compound, space group, case, functional, calculated energy gap [eV]
CdZn2Al3La6, Cmmm, -, r²SCAN+D4+SOC, 0.00
CdPt2Ba, R-3m, -, LDA, 0.00
ZnCd3S3Te, P3m1, -1.5% (0001) biaxial strain, PBE0, 1.19
GaAl2Te3, C2/m, -, LDA, 1.28